Simulation summary

- wurtzite GaN in P63mc, As on N's site next to Li on Ga's site, charge +1, spin 1/2, about C1 symmetry, nucleus: Ga with 4 N at 1.91 to 2.26 Å and 1 Li at 2.51 Å, 4.02 Å from the atom with the most spin: HSE06 (remark: a lower, rearranged state exists; the isotropic part lacks core polarization) gallium-69 contact hyperfine constant 14.4 MHz, axial hyperfine coupling constant b of ⁶⁹Ga (with A∥ = a + 2b) 2.08 MHz